Simulation summary

When SiMeCl3 adsorbed on β-Si3N4(0001) with 6.0 NH2 and 6.0 NH per nm² (coverage 0.67 × 10¹⁴ cm⁻², molecular state) is calculated with r2SCAN+rVV10 (remark: not checked against measurements), the E_ads (negative for stable adsorption) is -0.44 eV.

We ran r2SCAN on Fe_{B} in zinc-blende BN and found that its net atomic charge of Fe from Bader analysis, defect charge state +1 is 1.33 e, its net atomic charge of Fe from Bader analysis, defect charge state -1 is 1.17 e and its net atomic charge of Fe from Bader analysis, defect charge state -2 is 0.79 e.

When the band of the bend of OH bonded to Si (the lower in wavenumber of 2 such; 11 modes per cell) on OH-functionalized 4H-SiC(0001) with one group per top-layer Si atom (cell area 1.0 nm²) is calculated with PBEsol (remark: not checked against measurements; an idealized termination; rough, from few k-points), the IR band intensity per simulation cell (sum over both field directions parallel to the surface) is 210 km/mol.

We ran HSE06 on r2SCAN geometries on an O atom (bonded to 1 In and 3 Zn at 1.97 to 2.06 Å) in non-crystalline In-Zn oxide of metal composition In:Zn = 1:5 (no defects, quench #1) (remark: such values missed their lab check; a learned potential made the glass; the sign means little, as η is near 1) and found that its ¹⁷O quadrupole coupling C_Q (eQV_zz/h) is -2.42 MHz.

We ran PBEsol ΔSCF on r2SCAN+rVV10 geometries on a surface Cu atom (bonded to H and 9 Cu, and to Si of the adsorbate; 0.1 Å above the adsorbate-free surface's top heavy atom; one of 2 alike) beside reacted Si2H6 (split into 2 × SiH3 (on Cu)) on bare Cu(111) slab (adsorbed at an areal density of 1.14/nm²) (remark: its lab check passed, but had no case like this; other products may be lower) and found that its Cu 2p3/2 core-level binding energy relative to E_F (calibrated against one experimental peak) is 933.03 eV and its ΔBE(Cu 2p3/2) vs. the substrate peak is 0.22 eV.

We ran RPBE//rev-vdW-DF2 on the reaction CH3N(C)CCHN(CH2)CH2* → CH2N(CH2)CHC* + CH3NC* on Ni-terminated δ-Ni2Si(100) (axes b < a < c) and found that its activation energy from the adsorbed reactant is 0.90 eV.

When the etch step (*Si)SnF3 + HF(g) → *SiH + SnF4(g) (HF breaking the last Sn-Si back bond; once the site has reacted with 2 F2; Sn in place of the reacting Si atom) on Si(100)-(2×1):F with one F per dimer atom (1.18 nm² surface cell) is calculated with transition-state theory on HSE06-D3(BJ)//r2SCAN+rVV10 (remark: r2SCAN+rVV10 missed its lab check on barriers), the log₁₀ of the barrier-crossing rate (s⁻¹ per free site) from the gas phase at 25 °C and 1 Torr is -25.0, the log₁₀ of the barrier-crossing rate (s⁻¹ per free site) from the gas phase at 250 °C and 1 Torr is -13.2, the log₁₀ of the barrier-crossing rate (s⁻¹ per free site) from the gas phase at 600 °C and 1 Torr is -6.7, the log10 k (k in s⁻¹, reaction from the adsorbed state, 25 °C) is -20.2, the log10 k (k in s⁻¹, reaction from the adsorbed state, 250 °C) is -6.2 and the log10 k (k in s⁻¹, reaction from the adsorbed state, 600 °C) is 1.3.

When the initial uptake of tricarbonyl(trimethylenemethane)ruthenium after the inhibitor acetic acid (100 Pa; a layer with a one-molecule gap in each cell wherever it stays) on amorphous Si3N4 with 4.3 NH2 and 4.3 NH per nm² versus amorphous SiO2 with 4.1 OH per nm² (precursor at 10 Pa) is calculated with transition-state theory on r2SCAN+rVV10 (no better than guessing on published processes) (remark: this method missed its lab check on sticking probabilities; first steps on ideal surfaces, not a film's selectivity; one patch of a glass that a learned potential made; the limits are for a further step that takes 1 s or no time; the reference surface relaxed to a lower form; the slab has a lower form; this approach missed its lab check on selectivity; uptake on Si3N4 may be too low), the lower bound on log10 of the Si3N4:SiO2 uptake-rate ratio at 150 °C is -2.2, the lower bound on log10 of the Si3N4:SiO2 uptake-rate ratio at 250 °C is -1.7, the upper limit of log10 of the uptake rate on Si3N4 over that on SiO2 at 150 °C is 0.5 and the upper limit of log10 of the uptake rate on Si3N4 over that on SiO2 at 250 °C is 2.7.

We ran HSE06 on r2SCAN geometries on an O atom (bonded to 1 In and 2 Ga; 3.56 Å from the defect) at an O vacancy (charge +2; the missing O was bonded to 2 In and 1 Ga; nearest metals In at 2.1 Å, In at 2.7 Å, Ga at 3.0 Å, Ga at 3.1 Å and Ga at 3.2 Å) in non-crystalline In-Ga oxide of metal composition In:Ga = 1:1 (remark: such values missed their lab check; a learned potential made the glass; includes a lasting rearrangement of the glass) and found that its ¹⁷O quadrupole coupling C_Q (eQV_zz/h) is 5.38 MHz.

When the gas-phase dissociative ionization e⁻ + LuI → Lu + I⁺ + 2 e⁻ is calculated with B2GP-PLYP-D3(BJ)//ωB97X-D3(BJ) (remark: not checked against measurements; includes a large, rough spin-orbit shift; an atom's spin-orbit lowering may be too small), the thermodynamic threshold energy at 0 K is 14.49 eV.

When a Ga atom (bonded to 4 O; 2.63 Å from the defect) at an O vacancy (charge +2; the missing O was bonded to 1 In, 1 Ga and 2 Zn; nearest metals In at 2.4 Å, Zn at 2.4 Å, Ga at 2.6 Å, Zn at 3.0 Å and Zn at 3.2 Å) in a-InGaZnO4 (cooling rate 270 K/ps) is calculated with LAK on r2SCAN geometries (remark: such values missed their lab check; a learned potential made the glass), the ⁷¹Ga C_Q is -20.0 MHz.

We ran harmonic transition-state theory on optB88-vdW//rev-vdW-DF2 on the surface reaction cyclo[C(CH2CH3)(SiI)CHCHCHCH](ads) → EtCp(ads) + SiI(ads) on CoSi2(111) with Si termination (remark: the same calculation in rev-vdW-DF2 missed its lab check on barriers) and found that its log10(k_1/s⁻¹), forward step, T = 200 °C is 5.3, its log10(k_1/s⁻¹), forward step, T = 300 °C is 6.9, its log10(k_1/s⁻¹), forward step, T = 400 °C is 8.1 and its log10 k_b (s⁻¹ per site, unit coverages) at 300 °C is 6.2.

We ran r2SCAN+rVV10 on the reaction Mo(PhEt)2 → C16H19Mo* + H* (by C-H scission, on the surface's metal atoms; Mo(PhEt)2 = bis(ethylbenzene)molybdenum) at a full inhibitor layer of acetylacetone (enol) (bound by Hacac → C5H7O2* + ½ H2; 3.4 per nm²), less one molecule per cell, on clean TiN(100) (1.78 nm² supercell) (remark: not checked against measurements; a product has no bond to the surface, and might desorb; its electronic state is in doubt) and found that its reaction energy to the adsorbed products, relative to the separated reactants is 0.78 eV.

When the reaction SiHCl2* → SiHCl* + Cl* (decomposition of an adsorbed fragment; the group's Cl moves to a surface Ge atom that is three or more bonds from its site, and its Si atom bonds to a surface Ge atom that is two bonds from its site) at the two atoms of one dimer (Ge-SiHCl2 and Ge-H) on otherwise clean Si(001)-(2×1) with a Ge top layer (2.36 nm² surface cell) is calculated with r2SCAN+rVV10, the zero-point energy correction to the activation energy is -0.02 eV.

We ran LDA on the P21/c monoclinic phase of ZrO2 with Ce dopants occupying 12.5% of cation sites (ε_xx = ε_yy = +2% referred to the polar phase's (111) plane, this phase's own lowest-energy orientation, one SQS realization, Zr28Ce4O64) (remark: not checked against measurements) and found that its calculated bandgap (counting any defect levels) is 2.26 eV.

When IrF on Ir(111) with 3.9 preadsorbed C atoms per nm² (surface cell area 1.03 nm²) is calculated with RPBE//rev-vdW-DF2 (remark: the same calculation in rev-vdW-DF2 missed its lab check on clean surfaces; the search may have missed a lower arrangement of the layer), the formation energy w.r.t. Ir(s) + HF(g) + H2(g) is 0.60 eV and the ΔE_ads relative to the clean surface (positive = weaker adsorption) is -0.10 eV.